Simulation summary

Q: What does DFT-HSE06 give for an O vacancy with added 2 F near the interface of amorphous Al2O3 on amorphous InGaZnO4 (2.0 Å into the amorphous Al2O3 from interface 2) (remark: one site in one model; not checked against measurements)?
A: The total detachment energy of 2 F to free atoms at unchanged charge state 0 is 11.30 eV.

Task: estimate the DFT-HSE06 result for complex of one oxygen vacancy and 2 fluorine atoms near the a-HfO2/a-In2O3 interface (1.0 Å into the a-HfO2 from interface 1) (remark: one site in one model; a lower structure may be missing; not checked against measurements).
Answer: passivation energy gain relative to 2 free F atoms (positive = bound), for the Fermi level at EV in a-In2O3 4.59 eV, Eb relative to 2 free F atoms (positive if bound), EF at midgap of a-In2O3 6.63 eV and total binding energy with respect to 2 isolated F atoms (positive = stable), Fermi level at the a-In2O3 conduction band edge 8.66 eV

Task: estimate the DFT-r2SCAN result for complex of one oxygen vacancy and 2 fluorine atoms near the a-HfO2/a-InGaZn4O7 interface (0.9 Å into the a-InGaZn4O7 from interface 2) (remark: one site in one model; not checked against measurements).
Answer: total detachment energy of 2 F to free atoms at unchanged charge state 0 9.81 eV, Eb relative to 2 free F atoms (positive if bound), EF at midgap of a-InGaZn4O7 9.59 eV and total binding energy with respect to 2 isolated F atoms (positive = stable), Fermi level at the a-InGaZn4O7 conduction band edge 9.81 eV

Task: estimate the HISS result for complex of one oxygen vacancy and 2 fluorine atoms near the a-HfO2/a-In3GaZn2O8 interface (6.4 Å into the a-In3GaZn2O8 from interface 1) (remark: one site in one model; a lower structure may be missing; not checked against measurements).
Answer: passivation energy gain relative to 2 free F atoms (positive = bound), for the Fermi level at EV in a-In3GaZn2O8 1.79 eV, Eb relative to 2 free F atoms (positive if bound), EF at midgap of a-In3GaZn2O8 4.97 eV and total binding energy with respect to 2 isolated F atoms (positive = stable), Fermi level at the a-In3GaZn2O8 conduction band edge 8.16 eV

Q: What does DFT-r2SCAN give for an O vacancy with added 2 F near the interface of amorphous SiO2 on amorphous InGaZnO4 (model 2) (1.3 Å into the amorphous InGaZnO4 from interface 2) (remark: one site in one model; a lower structure may be missing; not checked against measurements)?
A: The passivation energy gain relative to 2 free F atoms (positive = bound), for the Fermi level at EV in a-InGaZnO4 is 6.52 eV, the Eb relative to 2 free F atoms (positive if bound), EF at midgap of a-InGaZnO4 is 8.03 eV and the total binding energy with respect to 2 isolated F atoms (positive = stable), Fermi level at the a-InGaZnO4 conduction band edge is 9.54 eV.

Q: What does DFT-r2SCAN give for an O vacancy with added 2 F near the interface of amorphous Al2O3 on amorphous InGaZn4O7 (0.4 Å into the amorphous Al2O3 from interface 2) (remark: one site in one model; a nearby site is lower; a lower state of another sort isn't counted; includes a wider rearrangement of the stack; an unsure charge correction; a lower structure may be missing; not checked against measurements)?
A: The passivation energy gain relative to 2 free F atoms (positive = bound), for the Fermi level at EV in a-InGaZn4O7 is 7.12 eV, the Eb relative to 2 free F atoms (positive if bound), EF at midgap of a-InGaZn4O7 is 8.44 eV and the total binding energy with respect to 2 isolated F atoms (positive = stable), Fermi level at the a-InGaZn4O7 conduction band edge is 9.76 eV.

Q: What does DFT-r2SCAN give for a regular C-C bond with added 2 F near the interface of SiO2 on the polar faces of 4H-SiC (model 4) (1.1 Å inside 4H-SiC from interface 1, SiO2/4H-SiC on the (0001) Si face) (remark: one site in one model; the passivant doesn't stay bonded at the defect; the defect moves or rebonds away from this site; not checked against measurements)?
A: The total detachment energy of 2 F to free atoms at unchanged charge state -1 is 7.42 eV.

Q: What does DFT-HSE06 give for complex of one oxygen vacancy and 2 fluorine atoms near the a-Al2O3/a-In3GaZn2O8 interface (0.4 Å into the a-Al2O3 from interface 2) (remark: one site in one model; a nearby site is lower; a lower state of another sort isn't counted; includes a wider rearrangement of the stack; a lower structure may be missing; not checked against measurements)?
A: The passivation energy gain relative to 2 free F atoms (positive = bound), for the Fermi level at EV in a-In3GaZn2O8 is 5.04 eV, the Eb relative to 2 free F atoms (positive if bound), EF at midgap of a-In3GaZn2O8 is 7.30 eV and the total binding energy with respect to 2 isolated F atoms (positive = stable), Fermi level at the a-In3GaZn2O8 conduction band edge is 9.56 eV.

Q: What does DFT-r2SCAN give for complex of one oxygen vacancy and 2 fluorine atoms near the a-Al2O3/a-SiO2 interface (1.2 Å into the a-Al2O3 from interface 1) (remark: one site in one model; includes a wider rearrangement of the stack; not checked against measurements)?
A: The total detachment energy of 2 F to free atoms at unchanged charge state 0 is 13.70 eV and the total binding energy with respect to 2 isolated F atoms (positive = stable), Fermi level at the a-Al2O3 conduction band edge is 13.70 eV.